With DFT (r2SCAN), we obtain for a neutral vacancy on the Zr sublattice in cubic Mn1 Rh2 Zr1 [No. 225] (32-atom cell, chemical potentials of the pure elements) a formation energy of 3.79 eV.
With DFT-PBEsol, we obtain for Sr-site Ba (4-fold site) in tetragonal Mg2 Sr3 [No. 127] (1 out of 18) a density of states within about 0.4 eV of the Fermi level of 1.068 states/eV per atom.
Calculations on orthorhombic O4 Sn1 Sr2(110) surface [No. 64] (13.0 Å thick) with HISS (remark: doubtful: it includes the strain energy of another functional's geometry) yield a surface energy of 1.28 J/m2.
Calculations on tetragonal Br1 I1 K1 Rb1(110) surface [No. 123] (13.8 Å thick) with DFT (r2SCAN) yield a surface energy of 0.11 J/m2.